[HSE06 on r2SCAN geometries] amorphous-phase InGaZnO4, O atom (bonded to 1 In, 1 Ga and 2 Zn; 2.97 Å from the defect) at an O vacancy holding one H (charge +1; as H on metal; the missing O was bonded to 1 In and 2 Zn; nearest metals Zn at 2.0 Å, In at 2.1 Å, Zn at 2.3 Å, Ga at 2.8 Å and Ga at 3.0 Å) (remark: such values missed their lab check; a learned potential made the glass): quadrupole coupling C_Q of ¹⁷O = 3.68 MHz
[LAK on r2SCAN geometries] amorphous In2O3, O atom (bonded to 3 In; 3.10 Å from the defect) (the higher in coupling of 2 such) at an O vacancy holding one H (charge +1; as H on metal; the missing O was bonded to 3 In; nearest metals In at 2.1 Å, In at 2.3 Å, In at 3.1 Å, In at 3.7 Å and In at 3.9 Å) (remark: such values missed their lab check; a learned potential made the glass; includes a lasting rearrangement of the glass): quadrupole coupling C_Q of ¹⁷O = 4.01 MHz